DFT results

SrNi4Sb12 [Im-3] by DFT-r2SCAN => imaginary part of the interband dielectric function at 3 eV 21, imaginary part of the interband dielectric function at 5 eV 6.3
KDA (KH2AsO4) [I-42d] by DFT-r2SCAN => mean atoms-in-molecules (AIM) basin volume for K 20.1 Å3, mean atoms-in-molecules (AIM) basin volume for H 1.2 Å3, mean atoms-in-molecules (AIM) basin volume for As 8.0 Å3, mean atoms-in-molecules (AIM) basin volume for O 17.9 Å3
Sr3IrGa [Pmmn] by DFT-r2SCAN => N(EF) with SOC 0.63 per eV per atom
ordered Rb1.5K0.5MnCl4 [P-3m1] by r2SCAN+U+rVV10 shifted to the HSE06 gap => long-wavelength index of refraction 1.59, electronic contribution to the dielectric constant 2.53, real part of the complex refractive index at 589 nm 1.61, double refraction at long wavelengths 0.037, optical birefringence at 589 nm 0.039, Abbe number Vd 44